First-principles data

## CaCl2 (111) [Fm-3m], 3.8 Å slab
PW91 results
ionisation energy: 7.40 eV

## Sn4CuAu3 [C2/m]
PW91 results
mean atomic volume: 23.0 Å³ per atom